First-principles data

With DFT (r2SCAN), we obtain for the (10-11) surface of Y2Co3Ni (R-3m) (ending in Co over Y and, on the other side, ending in Y over Co2Ni) a mean surface energy γ of 1.76 J/m2 and a mean tensile surface stress averaged over in-plane directions of 3.5 N/m.
With DFT (r2SCAN), we obtain for the (1 2 0) surface of Ga<sub>2</sub>GeO<sub>4</sub> (Ama2, #40) (half a layer of O termination above O and Ga) a mean surface energy γ of 0.94 J/m2, an energy of occupied surface states above the valence band maximum of 0.84 eV, an empty surface state depth below E<sub>C</sub> of 0.46 eV and a mean tensile surface stress averaged over in-plane directions of -1.0 N/m.
With DFT (r2SCAN), we obtain for the (1 0 0) surface of TiNb<sub>5</sub>Ir<sub>2</sub> (P-4m2, #115) (Nb<sub>2</sub>Ir termination above Nb and, on the other side, Nb termination above TiNbIr) a mean surface energy γ of 2.72 J/m2 and a mean tensile surface stress averaged over in-plane directions of 3.3 N/m.
With DFT (r2SCAN), we obtain for the (001) surface of DyPt2Ge2 (P4/nmm) (ending in Dy over Pt and, on the other side, ending in Ge over 2 Pt) a mean surface energy γ of 1.47 J/m2 and a mean tensile surface stress averaged over in-plane directions of 0.6 N/m.